DFT results

| Compound | Space group | System | Functional | Remark | Result |
|---|---|---|---|---|---|
| c-indium sesquioxide | - | (F_i–Mo_In) defect complex, charge 0, spin 1, on the In site with 6 O at a mean 2.19 Å, about C1 symmetry, nucleus: In with 6 O at 2.17 to 2.22 Å, 3.39 Å from the atom with the most spin | HSE06 | - | quadrupole coupling eQVzz/h of ¹¹⁵In 166 MHz; field-gradient asymmetry η 0.11; net spin on the atom (in its Voronoi cell) 0.008 electrons; net s spin on the atom (in its PAW sphere) 0.008 electrons; net p spin on the atom (in its PAW sphere) 0.002 electrons |
| indium gallium zinc oxide (InGaZnO4) | P2/m | (Li_Zn–Li_Zn) defect complex, Ga and Zn ordered in rows, charge -1, spin 1/2, about Cs symmetry, nucleus: In with 6 O at 2.14 to 2.26 Å, 3.06 Å from the atom with the most spin | DD-PBE0 on HSE06 geometries | - | quadrupole coupling eQVzz/h of ¹¹⁵In 220 MHz; net spin on the atom (in its Voronoi cell) -0.002 electrons |
| monoclinic HfO2 | P21/c | In on Hf's site next to Si on Hf's site, charge 0, spin 1/2, about C1 symmetry, nucleus: In with 6 O at 2.09 to 2.32 Å, part of the defect, 2.95 Å from the atom with the most spin | HSE06 | a lower, rearranged state exists | quadrupole coupling eQVzz/h of ¹¹⁵In 277 MHz; field-gradient asymmetry η 0.47; net spin on the atom (in its Voronoi cell) 0.002 electrons; net d spin on the atom (in its PAW sphere) 0.001 electrons |
| gallium(III) nitride (GaN) | - | (Mg_Ga–In_Ga) defect complex, charge 0, spin 1/2, about C1 symmetry, nucleus: In with 4 N at 2.07 to 2.13 Å, part of the defect, 4.6 Å from the atom with the most spin | DD-PBE0 on HSE06 geometries | may not be the lowest state of this charge; the cell is far too small for this state; sensitive to the k-mesh | quadrupole coupling eQVzz/h of ¹¹⁵In -91.7 MHz; net spin on the atom (in its Voronoi cell) -0.001 electrons |